Computed values

When the gas-phase reaction SiMe2(OH)2 → SiMe2(OH) + OH is calculated with a collision-limit estimate on ωB97M(2)//PBE0-D3(BJ) (remark: not checked against measurements), the log10 of an upper bound on the high-pressure rate constant in s⁻¹ (200 °C) is -43.5, the log10 of an upper bound on the high-pressure rate constant in s⁻¹ (300 °C) is -32.6 and the log10 of an upper bound on the high-pressure rate constant in s⁻¹ (400 °C) is -25.0.

When the Au vacancy at the top of the slip by 1/6[11-2] on (111) in Au (Fm-3m) is calculated with PBEsol on r²SCAN geometries (remark: not checked against measurements), the segregation energy (on the site nearest the fault plane, negative if bound) is 0.103 eV and the segregation energy (on the lowest site near the fault, negative if bound) is 0.009 eV.

We ran LAK on r²SCAN geometries on an O atom (bonded to 1 In, 2 Ga and 1 Zn at 1.82 to 2.31 Å) in a-In–Ga–Zn–O with cation ratio In:Ga:Zn = 2:2:1 (quenched sample no. 6, free of defects) (remark: such values missed their lab check; a learned potential made the glass; the sign means little, as η is near 1) and found that its quadrupole coupling C_Q of ¹⁷O is 2.29 MHz.

When the reaction imidazole → C3H3N2* + H* (by C-H scission) on clean (111) facet of Cu (A = 0.88 nm² per cell) is calculated with RPBE//r²SCAN+rVV10 (remark: r2SCAN+rVV10 missed its lab check on barriers), the activation barrier (from the adsorbed state) is 1.43 eV and the transition-state energy (relative to the separated reactants) is 1.36 eV.

When an O atom (bonded to 1 Ga and 2 Zn; 2.15 Å from the defect) at interstitial H (charge -1; as a hydroxyl; nearest metals Zn at 2.3 Å, Zn at 2.4 Å, In at 2.5 Å, Zn at 2.8 Å and Zn at 3.1 Å) in amorphous In-Ga-Zn oxide (In:Ga:Zn = 1:1:2) is calculated with r²SCAN (remark: such values missed their lab check; a learned potential made the glass; metals trap two of the electrons, and in HSE06 such forms are almost never as stable as charge +1), the quadrupole coupling C_Q of ¹⁷O is 3.98 MHz and the field-gradient asymmetry η is 0.48.

We ran HSE on CH2 at an sulfur site in freestanding monolayer 2H-WS2 (remark: a lower bound, as the guest's own compounds aren't counted; not checked against measurements) and found that its formation energy when neutral (W-rich, with C from graphite and H from H2 gas) is 0.74 eV and its formation energy when neutral (S-rich, with C from graphite and H from H2 gas) is 2.11 eV.

We ran LAK on r²SCAN geometries on a Zn atom (bonded to 4 O; 3.83 Å from the defect) at interstitial H (charge -1; as H on metal; nearest metals Zn at 1.6 Å, Zn at 1.7 Å, Zn at 2.7 Å, Zn at 2.7 Å and Zn at 2.8 Å) in indium zinc oxide (amorphous, 1 In per 5 Zn) (remark: such values missed their lab check; a learned potential made the glass; usually not the lowest form at this charge) and found that its quadrupole coupling C_Q of ⁶⁷Zn is 19.7 MHz.

When the gas-phase dissociation SiH2(nBu)⁺ → SiH(nBu)⁺ + H is calculated with ωB97M-V//ωB97X-D3(BJ) (remark: not checked against measurements), the dissociation energy at 0 K is 3.77 eV.